Q: What does r²SCAN+rVV10 give for the etch step (*O)3Si(OH) + HCl(g) + H2O(g) → (*O)3SiCl + H2O(g) + H2O(g) (HCl replacing OH, with H2O as the proton's relay) on amorphous SiO2 with an OH coverage of 4.1 nm⁻² (four-coordinate silicon site, initial bond distances to oxygen 1.59, 1.61, 1.64 and 1.65 Å, 1.45 nm² cell) (remark: this method missed its lab check on barriers; a higher saddle may lie on the way; one patch of a glass that a learned potential made; one site of one small amorphous model; the saddle covers only a later part of the step; the saddle covers only part of the step; the surface is metastable, as it has a lower form)?
A: The reverse activation barrier relative to the adsorbed products is 0.19 eV.

Q: What does HSE06-D3(BJ)//r²SCAN+rVV10 give for the etch step (*Si)CF3 + HF(g) → *SiF + CHF3(g) (HF breaking the last C-Si back bond; once the site has reacted with 2 F2; C in place of the reacting Si atom) on Si(100)-(2×1):F with one F per dimer atom (1.18 nm² surface cell) (remark: r2SCAN+rVV10 missed its lab check on barriers; may include the relief of strain in an etched pit)?
A: The Ea,rev (from adsorbed products) is 3.53 eV.